DFT results

Mo atom dissolved interstitially in amorphous CaMgSi<sub>2</sub>O<sub>6</sub>, +4 charge state, Fermi level at the middle of the gap, averaged over supercells using the most stable site in each | PBEsol on r2SCAN geometries (remark: not checked against measurements; a learned potential made the glass) | E<sub>sol</sub> vs. bulk Mo: 2.88 eV | dissolution energy with respect to a free Mo atom: -4.23 eV
hafnium diboride (No. 191), O trapped at a vacancy of Hf, O coordinated by 1 B, vacancy formation energy included, O from H<sub>2</sub>O releasing H<sub>2</sub>, removed Hf referenced to elemental Hf | RPBE on rescaled r2SCAN geometries (remark: not checked against measurements) | solution energy without ZPE correction: 7.19 eV | ZPE-corrected solution energy (ZPE from r2SCAN): 7.00 eV
TaN (P-6m2), Ar trapped at a vacancy of N, Ar next to 6 Ta and 8 N, including the vacancy's formation, Ar taken from Ar gas, removed N referred to the pure element | PBEsol on rescaled r2SCAN geometries (remark: not checked against measurements) | solution energy without ZPE correction: 13.72 eV | ZPE-corrected solution energy (ZPE from r2SCAN): 13.79 eV
Al<sub>2</sub>SiO<sub>5</sub> in non-crystalline form, one Kr atom, energetically preferred site in one glass model, centered 2.55 Å from the nearest atom of the unperturbed network, closest approach Kr–O at 2.76 Å | rev-vdW-DF2 on r2SCAN+rVV10 geometries (remark: not checked against measurements; a learned potential made the glass; bonds of the glass change; counted from a lower form of the glass) | solution energy (relative to the free gas, negative if bound): 1.23 eV
titanium monocarbide (No. 225), S trapped at a vacancy of Ti, S in V_Ti (5 Ti, 6 C nearby), displaced host C, solution energy with vacancy formation, S from H<sub>2</sub>S, H<sub>2</sub> released, μ_Ti = elemental Ti | r2SCAN+rVV10 on rescaled r2SCAN geometries (remark: not checked against measurements) | solution energy without ZPE correction: 6.02 eV | ZPE-corrected solution energy (ZPE from r2SCAN): 5.96 eV
Be atom dissolved interstitially in amorphous Ru<sub>72</sub>B<sub>28</sub>, initially placed in the largest voids and relaxed, averaged over sites | PBEsol on r2SCAN geometries (remark: not checked against measurements; a learned potential made the glass) | E<sub>sol</sub> vs. bulk Be: -0.65 eV | solution energy at the saddle point of the lowest-barrier hop, relative to bulk Be: 0.70 eV
As<sub>2</sub>Se<sub>3</sub> in non-crystalline form, one CH4 molecule, energetically preferred site in one glass model, centered 3.05 Å from the nearest atom of the unperturbed network, closest approach H–As at 2.98 Å | rev-vdW-DF2 on r2SCAN+rVV10 geometries (remark: not checked against measurements; a learned potential made the glass) | solution energy (relative to the free gas, negative if bound): -0.17 eV
gold (No. 225), B trapped at a vacancy, B neighboring 5 Au, incl. vacancy formation, μ_B from B<sub>2</sub>H<sub>6</sub> with H<sub>2</sub> as product | r2SCAN+rVV10 on rescaled r2SCAN geometries (remark: not checked against measurements) | solution energy without ZPE correction: 2.33 eV | ZPE-corrected solution energy (ZPE from r2SCAN): 1.98 eV
single Ni atom inserted into an amorphous SiCN:H network with 21 at.% H, -1 charge state, Fermi level at the middle of the gap, averaged over supercells using the most stable site in each | PBEsol on r2SCAN geometries (remark: not checked against measurements; the glass is a bond-switching model; the guest binds to a flaw of the glass in some cells; the glass settled further in some cells) | E<sub>sol</sub> vs. bulk Ni: 0.86 eV | dissolution energy with respect to a free Ni atom: -4.60 eV
titanium monosilicide (No. 62), iron incorporated on the silicon sublattice | PBEsol on r2SCAN geometries (remark: not checked against measurements) | defect formation energy of dissolved Fe, chemical potentials fixed by bulk Fe and bulk Si: 1.67 eV
tantalum hemicarbide (No. 164), titanium incorporated on the tantalum sublattice | r2SCAN (remark: not checked against measurements) | defect formation energy of dissolved Ti, chemical potentials fixed by bulk Ti and bulk Ta: -0.25 eV
tantalum metal (No. 229), iron in an interstitial position | PBEsol on r2SCAN geometries (remark: not checked against measurements) | E<sub>sol</sub>(Fe) vs. bulk Fe: 2.80 eV
Mo3Al (Pm-3n), W on Mo's site | r2SCAN (remark: not checked against measurements) | defect formation energy of dissolved W, chemical potentials fixed by bulk W and bulk Mo: 0.23 eV
platinum dialuminide (No. 225), Br trapped at a vacancy of Al, Br neighboring 4 Pt and 6 Al, vacancy creation included, reference states: Br<sub>2</sub>(g) for added Br, elemental aluminum for removed Al | PBEsol on rescaled r2SCAN geometries (remark: not checked against measurements) | solution energy without ZPE correction: 2.16 eV | ZPE-corrected solution energy (ZPE from r2SCAN): 2.17 eV
iridium monosilicide (No. 62), nickel in an interstitial position | r2SCAN (remark: not checked against measurements) | E<sub>sol</sub>(Ni) vs. bulk Ni: 0.81 eV
ditantalum nitride (No. 162), vanadium incorporated on the tantalum sublattice, chemical potentials bounded by the elemental phases or spontaneous vacancy formation, competing compounds not considered | r2SCAN (remark: not checked against measurements) | solution energy of V under Ta-rich conditions, relative to bulk V: 0.19 eV | solution energy of V under N-rich conditions, relative to bulk V: -1.35 eV
diniobium nitride (No. 162), rhodium incorporated on the niobium sublattice | r2SCAN (remark: not checked against measurements) | defect formation energy of dissolved Rh, chemical potentials fixed by bulk Rh and bulk Nb: 2.16 eV
Nb<sub>4</sub>N<sub>3</sub> (No. 139), silicon incorporated on the nitrogen sublattice, lowest-energy inequivalent site, rich limits bounded by the elemental phases or spontaneous vacancy formation, competing compounds not considered | r2SCAN (remark: not checked against measurements) | solution energy of Si under Nb-rich conditions, relative to bulk Si: 2.93 eV | solution energy of Si under N-rich conditions, relative to bulk Si: 5.10 eV
ruthenium monosilicide (No. 221), copper incorporated on the ruthenium sublattice | r2SCAN (remark: not checked against measurements) | defect formation energy of dissolved Cu, chemical potentials fixed by bulk Cu and bulk Ru: 2.66 eV
Rh atom dissolved interstitially in amorphous HfAl<sub>2</sub>O<sub>5</sub>, +2 charge state, Fermi level at the middle of the gap, averaged over supercells using the most stable site in each | PBEsol on r2SCAN geometries (remark: not checked against measurements; a learned potential made the glass; the glass settled further in some cells) | E<sub>sol</sub> vs. bulk Rh: 3.30 eV | dissolution energy with respect to a free Rh atom: -3.38 eV
Ti2N (P42/mnm), Cl trapped at a vacancy of N, Cl next to 6 Ti, including the vacancy's formation, Cl taken from HCl with release of H2, removed N referred to the pure element | RPBE on rescaled r2SCAN geometries (remark: not checked against measurements) | solution energy without ZPE correction: 4.91 eV | ZPE-corrected solution energy (ZPE from r2SCAN): 4.94 eV
Ti2AlC (P63/mmc), interstitial In | r2SCAN (remark: not checked against measurements; it pushes an atom of Al off its site) | E<sub>sol</sub>(In) vs. bulk In: 0.81 eV
titanium silicocarbide (No. 194), palladium in an interstitial position | PBEsol on r2SCAN geometries (remark: not checked against measurements) | E<sub>sol</sub>(Pd) vs. bulk Pd: 0.51 eV
tungsten disilicide (No. 139), scandium incorporated on the silicon sublattice | r2SCAN (remark: not checked against measurements; may not be converged with the cell's size) | defect formation energy of dissolved Sc, chemical potentials fixed by bulk Sc and bulk Si: 1.23 eV